{"compound": "α-cristobalite SiO2(101) with a surface F concentration of 4.9 × 10¹⁴ atoms/cm²", "system": "etch step (*O)3SiF + HF(g) + NH3(g) → (*O)2SiF2 + *OH + NH3(g) (HF breaking the Si-O back bond, with NH3 as the proton's relay), lateral cell size: 1.63 nm²", "method": "r2SCAN+rVV10", "zero-point correction to the co-adsorption energy of both molecules before reaction [eV]": 0.16, "zero-point correction to the reaction energy (from the separated reactants to the separated products) [eV]": 0.09}